r2SCAN+rVV10 with HSE06 band edges gives N on O's site in K4Ru2OCl10 (I4/mmm) a number of singly occupied orbitals in the 0 charge state of 1 and a number of singly occupied orbitals in the -1 charge state of 0.00.

PBE0 gives Li on Zn's site next to a vacancy of O in wurtzite ZnO (P63mc) (remark: Li_Zn probably holds its hole too weakly here) a binding energy (energy cost of separating the pair) for (Li_Zn-V_O)[+] formed from Li_Zn[-] + V_O[2+] of 1.40 eV and a binding energy (energy cost of separating the pair) for (Li_Zn-V_O)[-] formed from Li_Zn[-] + V_O[0] of 0.21 eV.

DFT-r2SCAN predicts that the (11-20) surface plane of In₃Pt₂PdY₃ (P-62m, hexagonal) (terminated by 2 In, with PdPt₂ beneath and, on the other side, In-terminated, with 2 Y beneath) has a mean surface excess energy per unit area of 1.32 J m⁻² and a mean surface stress (fxx + fyy)/2 (tension positive) of 1.2 N/m.

DFT-r2SCAN predicts that the (10-11) surface of SiB6 (R-3m) (ending in Si over B) has a mean tensile surface stress (τ11 + τ22)/2 of 3.1 N/m.

r2SCAN+rVV10 with HSE06 band edges gives Al on the Mg site in BiMgBa₂Sb (Cmc2₁, orthorhombic) a (+/0) defect level above the top of the valence band of 1.18 eV and a (+/0) defect level below the bottom of the conduction band of 0.02 eV.

DFT-HSE06 predicts that PaRbF₆ (Cmme, orthorhombic) has a computed electronic band gap of a single layer of 6.49 eV.

r2SCAN with HSE06 band edges gives a vacancy on the P sublattice in Ga₂MgBa₂P₄ (C2/m, monoclinic) (site 4i at 0.48 0 0.23, in the growth that favours it most) (remark: further charges may be stable) a formation energy ΔEf with the Fermi level at the center of the bandgap of 0.31 eV.

r2SCAN+rVV10 predicts that the (111) surface of Dy2CdS4 (Fd-3m) (ending in half a plane of Dy over Cd) has an out-of-plane displacement of outer dysprosium atoms (positive away from the slab centre) of -0.31 Å.

DFT-r2SCAN gives the (010) surface plane of Ca₂SiO₄ (P2₁/c, monoclinic) (Ca-terminated, with O, O, Ca and O beneath) an out-of-plane displacement of outer calcium atoms (positive away from the slab centre) of -0.30 Å.

DFT-HSE06 predicts that a native Sb interstitial in MgSr₂Sb₂ (Cmc2₁, orthorhombic) has a (0/-) defect level above the top of the valence band of 0.61 eV and a (0/-) defect level below the bottom of the conduction band of 0.75 eV.

DFT-r2SCAN gives scheelite-type ZnCaF₄ a NN Zn–F separation of 1.93 Å and a NN Ca–F separation of 2.32 Å.

DFT-r2SCAN gives the (110) surface plane of Al₂Ca₃P₄ (C2/c, monoclinic) (AlP-terminated, with Ca beneath) a surface energy γ of 0.92 J m⁻².